Simulation summary

## TiTa3Ga2C2 (P3m1)
r2SCAN results
Ti-site Vzz: 1.69 ×10²¹ V/m²
Ti quadrupolar asymmetry parameter ηQ: 0.00
magnitude of CQ(Ti): 10.1 MHz
position of the highest-frequency peak in the titanium NQR spectrum: 2.16 MHz

## Ag₂CuAlS₄ (I4̄)
r2SCAN results
Cu-site Vzz: 0.43 ×10²¹ V/m²
Cu quadrupolar asymmetry parameter ηQ: 0.00
magnitude of CQ(Cu): 2.27 MHz
position of the highest-frequency peak in the copper NQR spectrum: 1.14 MHz
Al-site Vzz: -0.16 ×10²¹ V/m²
Al quadrupolar asymmetry parameter ηQ: 0.00

## Ca₂Pd₄InAs₃ (P4̄m2)
r2SCAN results
Ca-site Vzz: -0.87 ×10²¹ V/m²
Ca quadrupolar asymmetry parameter ηQ: 0.86
magnitude of CQ(Ca): 0.861 MHz
position of the highest-frequency peak in the calcium NQR spectrum: 0.170 MHz
In-site Vzz: -10.9 ×10²¹ V/m²
In quadrupolar asymmetry parameter ηQ: 0.00

## SrHAsO₄·H₂O (Pbca)
r2SCAN results
Sr-site Vzz: 5.53 ×10²¹ V/m²
Sr quadrupolar asymmetry parameter ηQ: 0.83
magnitude of CQ(Sr): 40.8 MHz
position of the highest-frequency peak in the strontium NQR spectrum: 6.41 MHz
As-site Vzz: 10.5 ×10²¹ V/m²
As quadrupolar asymmetry parameter ηQ: 0.06

## Ni₉CuAl₂ (P4/mmm)
r2SCAN results
Cu-site Vzz: -0.29 ×10²¹ V/m²
Cu quadrupolar asymmetry parameter ηQ: 0.00
magnitude of CQ(Cu): 1.54 MHz
position of the highest-frequency peak in the copper NQR spectrum: 0.771 MHz
Al-site Vzz: -0.14 ×10²¹ V/m²
Al quadrupolar asymmetry parameter ηQ: 0.00

## Li₄PbSnO₆ (C2)
r2SCAN results
Pb-site Vzz: 8.28 ×10²¹ V/m²
Pb quadrupolar asymmetry parameter ηQ: 0.30
Sn-site Vzz: 1.62 ×10²¹ V/m²
Sn quadrupolar asymmetry parameter ηQ: 0.88

## C₁₆H₁₆CuN₂O₁₀ (P1̄)
r2SCAN+rVV10 results
N-site Vzz: -2.32 ×10²¹ V/m²
N quadrupolar asymmetry parameter ηQ: 0.37
magnitude of CQ(N): 1.15 MHz
position of the highest-frequency peak in the nitrogen NQR spectrum: 0.966 MHz
Cu-site Vzz: -16.4 ×10²¹ V/m²
Cu quadrupolar asymmetry parameter ηQ: 0.25

## K₂PdH₆ (Fm3̄m)
r2SCAN results
K-site Vzz: 0.00 ×10²¹ V/m²
Pd-site Vzz: 0.00 ×10²¹ V/m²
H-site Vzz: 1.07 ×10²¹ V/m²
H quadrupolar asymmetry parameter ηQ: 0.00
magnitude of CQ(H): 0.074 MHz
position of the highest-frequency peak in the hydrogen NQR spectrum: 0.056 MHz

## Ba₂AcRhO₆ (C2/m)
r2SCAN results
Ba-site Vzz: -3.09 ×10²¹ V/m²
Ba quadrupolar asymmetry parameter ηQ: 0.49
magnitude of CQ(Ba): 17.6 MHz
position of the highest-frequency peak in the barium NQR spectrum: 9.17 MHz
Rh-site Vzz: 11.2 ×10²¹ V/m²
Rh quadrupolar asymmetry parameter ηQ: 0.23

## CH₅NaO₆P₂ (P2₁/c)
r2SCAN+rVV10 results
C-site Vzz: 0.34 ×10²¹ V/m²
C quadrupolar asymmetry parameter ηQ: 0.22

## V₂NiRh₅ (I4/mmm)
r2SCAN results
V-site Vzz: 1.40 ×10²¹ V/m²
V quadrupolar asymmetry parameter ηQ: 0.36
magnitude of CQ(V): 1.76 MHz
position of the highest-frequency peak in the vanadium NQR spectrum: 0.372 MHz
Ni-site Vzz: 0.20 ×10²¹ V/m²
Ni quadrupolar asymmetry parameter ηQ: 0.00

## Sc₂AgSn₄ (I4/mmm)
r2SCAN results
Sc-site Vzz: 1.37 ×10²¹ V/m²
Sc quadrupolar asymmetry parameter ηQ: 0.34
magnitude of CQ(Sc): 7.28 MHz
position of the highest-frequency peak in the scandium NQR spectrum: 1.54 MHz
Ag-site Vzz: 2.09 ×10²¹ V/m²
Ag quadrupolar asymmetry parameter ηQ: 0.00

## CuScSnS₄ (Imma)
r2SCAN results
Cu-site Vzz: -1.55 ×10²¹ V/m²
Cu quadrupolar asymmetry parameter ηQ: 0.32
magnitude of CQ(Cu): 8.23 MHz
position of the highest-frequency peak in the copper NQR spectrum: 4.18 MHz
Sc-site Vzz: 1.23 ×10²¹ V/m²
Sc quadrupolar asymmetry parameter ηQ: 0.57

## MnTiGeO₆ (P4₂nm)
r2SCAN+U results
Mn-site Vzz: -0.99 ×10²¹ V/m²
Mn quadrupolar asymmetry parameter ηQ: 0.57
magnitude of CQ(Mn): 7.90 MHz
position of the highest-frequency peak in the manganese NQR spectrum: 2.24 MHz
Ti-site Vzz: -2.45 ×10²¹ V/m²
Ti quadrupolar asymmetry parameter ηQ: 0.70

## ScTiCu₄GaAl (P4/mmm)
r2SCAN results
Sc-site Vzz: -0.55 ×10²¹ V/m²
Sc quadrupolar asymmetry parameter ηQ: 0.00
magnitude of CQ(Sc): 2.93 MHz
position of the highest-frequency peak in the scandium NQR spectrum: 0.627 MHz
Ti-site Vzz: 1.10 ×10²¹ V/m²
Ti quadrupolar asymmetry parameter ηQ: 0.00

## CaHfCu₁₀ (Pmmm)
r2SCAN results
Ca-site Vzz: 2.85 ×10²¹ V/m²
Ca quadrupolar asymmetry parameter ηQ: 0.26
magnitude of CQ(Ca): 2.82 MHz
position of the highest-frequency peak in the calcium NQR spectrum: 0.599 MHz
Hf-site Vzz: 19.8 ×10²¹ V/m²
Hf quadrupolar asymmetry parameter ηQ: 0.32

## YAg₃Al₂ (Cmcm)
r2SCAN results
Y-site Vzz: 1.47 ×10²¹ V/m²
Y quadrupolar asymmetry parameter ηQ: 0.72
Al-site Vzz: -0.88 ×10²¹ V/m²
Al quadrupolar asymmetry parameter ηQ: 0.62
magnitude of CQ(Al): 3.10 MHz
position of the highest-frequency peak in the aluminum NQR spectrum: 0.873 MHz

## NbW₂Fe₉ (R3̄m)
r2SCAN results
Nb-site Vzz: 8.09 ×10²¹ V/m²
Nb quadrupolar asymmetry parameter ηQ: 0.00
magnitude of CQ(Nb): 62.6 MHz
position of the highest-frequency peak in the niobium NQR spectrum: 10.4 MHz
W-site Vzz: 11.5 ×10²¹ V/m²
W quadrupolar asymmetry parameter ηQ: 0.00

## Tl₃Y₂NpS₆ (C2/m)
r2SCAN+rVV10 results
Y-site Vzz: 1.86 ×10²¹ V/m²
Y quadrupolar asymmetry parameter ηQ: 0.08

## Ca₂LaAg₃ (Cmmm)
r2SCAN results
Ca-site Vzz: -0.01 ×10²¹ V/m²
La-site Vzz: 4.34 ×10²¹ V/m²
La quadrupolar asymmetry parameter ηQ: 0.34
magnitude of CQ(La): 21.6 MHz
position of the highest-frequency peak in the lanthanum NQR spectrum: 4.58 MHz

## YScAu₄Al₂ (R3̄m)
r2SCAN results
Y-site Vzz: -1.18 ×10²¹ V/m²
Y quadrupolar asymmetry parameter ηQ: 0.00
Sc-site Vzz: -0.51 ×10²¹ V/m²
Sc quadrupolar asymmetry parameter ηQ: 0.00
magnitude of CQ(Sc): 2.73 MHz
position of the highest-frequency peak in the scandium NQR spectrum: 0.584 MHz

## CmFeAsO (P4/nmm)
r2SCAN results
O-site Vzz: 0.84 ×10²¹ V/m²
O quadrupolar asymmetry parameter ηQ: 0.82
magnitude of CQ(O): 0.520 MHz
position of the highest-frequency peak in the oxygen NQR spectrum: 0.142 MHz

## Dy₄O₄(BO₃)Cl (P2₁/c)
r2SCAN results
B-site Vzz: 2.79 ×10²¹ V/m²
B quadrupolar asymmetry parameter ηQ: 0.06
magnitude of CQ(B): 2.74 MHz
position of the highest-frequency peak in the boron NQR spectrum: 1.37 MHz
Cl-site Vzz: 3.28 ×10²¹ V/m²
Cl quadrupolar asymmetry parameter ηQ: 0.28

## K₂NaScBi₂ (Ibam)
r2SCAN+rVV10 results
K-site Vzz: -0.41 ×10²¹ V/m²
K quadrupolar asymmetry parameter ηQ: 0.84
magnitude of CQ(K): 0.596 MHz
position of the highest-frequency peak in the potassium NQR spectrum: 0.331 MHz
Na-site Vzz: -0.74 ×10²¹ V/m²
Na quadrupolar asymmetry parameter ηQ: 0.67